With r2SCAN+D3(BJ), we obtain for C10H4Bi2S2 (space group P21/c) (+2% biaxial strain in the (001) plane) a cell volume per atom of 14.6 Å^3/atom.